A neutral yttrium monovacancy in tetragonal Y2Ni4Ga3Si in #115 (30-atom host supercell) was studied in r2SCAN meta-GGA, where its average nearest-neighbor outward relaxation at the defect site equals -0.022 Å and its maximum host-atom displacement Δr_max equals 0.234 Å.
The (11-20) surface of InScO3 in P63/mmc (3.4 Å film) was studied in DFT (PBEsol), where its surface energy per unit area equals 0.97 J m-2.
the (110) monoclinic Ca3Pt4Ga2 surface in #12 (film thickness 7.8 Å) was studied in r2SCAN+SOC, where its work function Φ equals 3.37 eV.
trigonal La2Pd6Zn in #164 was studied in BEEF-vdW (remark: doubtful: it includes the strain energy of another functional's geometry), where its ΔEf equals -0.77 eV per atom.
Within DFT-LDA, tetragonal MgCd4Se5 in #82 is found to have a directionally averaged hole effective mass (harmonic mean) of 0.186 m_0.
Within DFT-LDA, a gallium-for-silicon substitution in orthorhombic MgCu2SiS2Se2 in #42 (1/4 substitution) is found to have a theoretical width of the largest electronic gap close to EF of 0.975 eV and a theoretical energy gap between occupied and unoccupied states of 0.000 eV.
Within DFT (PBEsol), the (100) face of monoclinic CsAsF4 (cesium tetrafluoroarsenate(III)) in #5 (film thickness 15.2 Å) is found to have a surface energy per unit area of 0.08 J m-2.
Within r2SCAN meta-GGA, Cr3MnO8 in Cm is found to have a G_Hill of 74.20 GPa, a Hill-averaged Young's modulus of 196.4 GPa, a highest spin moment of any atom of 2.703 Bohr magnetons, a Poisson's ratio from the Hill-averaged bulk and shear moduli of 0.324, a longitudinal acoustic velocity (polycrystalline average) of 8.109 km/s and a shear sound speed (polycrystalline) of 4.141 km/s.